When monoclinic K(HF)(H2PO4) (#14) is calculated with DFT-r2SCAN, the C11 is 23.5 GPa, the C12 is 13.1 GPa, the C13 is 10.3 GPa, the C22 is 49.4 GPa, the C23 is 4.5 GPa and the C33 is 57.1 GPa.
When YRu2GeP (I4mm) is calculated with DFT-r2SCAN, the C11 is 300 GPa, the C12 is 122 GPa, the C13 is 95.5 GPa, the C33 is 242 GPa, the C44 is 83.4 GPa and the C66 is 129 GPa.
When triclinic ScAlV2O6 (#1) is calculated with r²SCAN+U, the C45 is -11.8 GPa, the C46 is -6.8 GPa and the C56 is 7.6 GPa.
When monoclinic CsNaZnS2 (#15) is calculated with r²SCAN+rVV10 (remark: elastically unstable), the C44 is 0.9 GPa, the C55 is 11.0 GPa, the C66 is 19.0 GPa, the C15 is 4.3 GPa, the C25 is -1.0 GPa and the C35 is -1.6 GPa.